Simulation summary

When SrTiO3 (space group #221) (cubic perovskite structure, in tension along [100], other stresses relaxed) is calculated with DFT (r2SCAN) (remark: in r2SCAN the structure is unstable, or nearly so, even before it's strained), the transverse strain (along [010], at 30% tensile strain) is -4.0 %. When wurtzite-structure AlN with 16.7% of its cation sites occupied by Sc ((0001) film, +3% biaxial strain, one Al40Sc8N48 SQS, single-domain) is calculated with DFT (r2SCAN) (remark: not checked against measurements), the piezoelectric constant e33 is 2.78 C/m², the piezoelectric constant e31 is -0.53 C/m², the piezoelectric constant e15 is -0.08 C/m² and the piezoelectric constant e31,f of a clamped film is -2.09 C/m².